First-principles data

crystal, symmetry, system, theory, remark, "S (600 K, doping 1e+18 cm⁻³) [μV/K]", "S (600 K, doping 1e+19 cm⁻³) [μV/K]", "S (600 K, doping 1e+20 cm⁻³) [μV/K]", "S (600 K, doping 1e+21 cm⁻³) [μV/K]"
orthorhombic TlCdCl3, "Pnma, orthorhombic", electrons as charge carriers, HSE06+SOC, -, -598, -399, -202, -48
beta-ZrMo2O8, -, electrons as charge carriers, r2SCAN+SOC, -, -699, -501, -307, -138
hexagonal WSi2, -, valence-band holes, HSE06+SOC, -, 117, 365, 206, 83
tetragonal PtTiO4, "I41md, tetragonal", valence-band holes, r2SCAN+SOC, "The undoped crystal's own electrons and holes change the coefficient by 10 μV/K or more up to 10¹⁹ per cm³ at 900 K, and the second set's often at heavier doping and lower temperature too. Those values hang on the gap, and on giving electrons and holes the same relaxation time. r2SCAN usually makes a gap too narrow. HSE06 gives these bands a gap of 2.34 eV", 723, 525, 328, 145